Calculated properties

Compound, Space group, Case, Method, Density of states within about 0.2 eV of the Fermi level [states/eV per atom]
Al2Rh3Nb, P4/mmm, lattice parameters set to NbRh3Ga2 values, r²SCAN, 0.320
Pt7Au, Fm-3m, -, BLYP, 1.493